DFT results

bare W(110) slab, reaction Y(MeCp)3 → C18H20Y* + H* (by C-H scission; Y(MeCp)3 = tris(methylcyclopentadienyl)yttrium), 1.13 nm² surface unit cell by r2SCAN+rVV10 (remark: crowded by its periodic images) → transition-state Bader charge of the reacting W atom 0.28 e, transition-state Bader charge of the reacting C atom -0.46 e, transition-state Bader charge of the reacting H atom -0.17 e